Calculated properties

1. diamond cubic Si (Fd-3m), interstitial Rh, charge +1, spin 1, about Td symmetry, nucleus: Si with 4 Si at 2.36 to 2.40 Å and 1 Rh at 2.75 Å, 2.75 Å from the atom with the most spin, mean of 6 alike: DFT-HSE06 (remark: rough, as it's sensitive to the k-mesh; the isotropic part lacks core polarization) ²⁹Si isotropic hyperfine coupling constant -4.47 MHz, ²⁹Si anisotropic HFCC A_aniso (A∥ = A_iso + 2A_aniso) -2.32 MHz
2. 4H-SiC, point defect Ir_i, 4H polytype, charge +2, spin 1/2, about Cs symmetry, nucleus: Si with 4 C at 1.77 to 2.05 Å and 1 Ir at 2.20 Å, 2.2 Å from the atom with the most spin, mean of 2 alike: PBEsol on HSE06 geometries (remark: this charge is never the stable one; sensitive to the k-mesh; the isotropic part lacks core polarization) ²⁹Si isotropic hyperfine coupling constant -3.45 MHz, ²⁹Si anisotropic HFCC A_aniso (A∥ = A_iso + 2A_aniso) -7.29 MHz